Simulation summary

GdScO3 in Pnma, No. 62, -3% [001] uniaxial strain / BEEF-vdW / calculated bandgap energy: 3.27 eV
ordered Mg0.5Cd0.5S in P4/mmm, No. 123 / MS-PBEl / calculated bandgap energy: 0.50 eV
FeCu2Ga4 in I4/mmm, -2% biaxial strain in the (100) plane / hybrid DFT (HSE06) / calculated bandgap energy: 0.00 eV
TiIr2In in Fm-3m, No. 225 / DFT-PBEsol / calculated bandgap energy: 0.00 eV
ZnCd4S2Se3 in R3m, No. 160 / hybrid DFT (HSE06) / calculated bandgap energy: 1.57 eV
BaAu2O4 in I4_1/a, No. 88 / hybrid DFT (HSE06) / calculated bandgap energy: 3.08 eV
CsCl-type ScRu / optB88-vdW / calculated bandgap energy: 0.00 eV
γ-CuBr / hybrid DFT (HSE06) / calculated bandgap energy: 2.13 eV; vs measured: band gap = 2.91 eV (γ, 298 K, direct)